First-principles data

With HSE06 on r²SCAN geometries, we obtain for an In atom (bonded to 5 O; to 6 O without the defect; 3.66 Å from the defect) at an O vacancy holding two H (charge 0; as two H on metals; the missing O was bonded to 2 In and 2 Zn; nearest metals In at 2.0 Å, Zn at 2.2 Å, In at 2.3 Å, Zn at 2.5 Å and Zn at 3.5 Å) in amorphous InGaZnO4 of low density (5.53 g/cm³) (remark: such values missed their lab check, which had only other elements; a learned potential made the glass) a quadrupole coupling C_Q of ¹¹⁵In of -304 MHz.